First-principles data

* Ga for Si in plane 2 (site 1, with 4 Si as neighbours) at a contact of amorphous Zr0.50Si0.50 on Si, sample 1: r2SCAN (VASP, relaxed) E_seg relative to the bulk -0.802 eV, change in electron barrier height (ΔΦB,n) 0.142 eV, ΔV on dopant incorporation -1.95 Å³
* Se for Si in plane 1 (site 1, with 2 Ti and 4 Si as neighbours) at a contact of amorphous Ti0.50Si0.50 on Si, sample 16: PET-MAD (a learned potential, unrelaxed) E_seg relative to the bulk -1.13 eV
* combined attack of HF and CH3OH on H3Si–OSiH3: CCSD(T) at the basis limit E_act 0.136 eV, energy of reaction -0.179 eV
* Sb for Si in the film (site 11, with 6 Ti and 2 Si as neighbours) at a contact of amorphous Ti0.62Si0.38 on Si, sample 2: HSE06 with spin–orbit coupling E_seg relative to the bulk -0.28 eV, change in electron barrier height (ΔΦB,n) -0.00574 eV